First-principles data

## In4NP2Sb [P3m1], P3m1 order with 30% unlike pairs
MACE-MPA-0 (machine-learned potential) results
configurational energy relative to the ordered P3m1 structure containing 40% unlike pairs: 0.156 meV/atom

## ZrMoSi2C4 [P3m1], P3m1 order with 10% unlike pairs
PET-MAD-S 1.6 (machine-learned potential) results
configurational energy relative to the ordered P3m1 structure containing 40% unlike pairs: -89.00 meV/atom

## Hf2MoSiC4 [P3m1], P3m1 order with 20% unlike pairs
PET-MAD-S 1.6 (machine-learned potential) results
configurational energy relative to the ordered P3m1 structure containing 40% unlike pairs: -4.963 meV/atom

## TaNb2SiC4 [P3m1], P3m1 order with 10% unlike pairs
SevenNet-l3i5 (machine-learned potential) results
configurational energy relative to the ordered P3m1 structure containing 40% unlike pairs: -5.807 meV/atom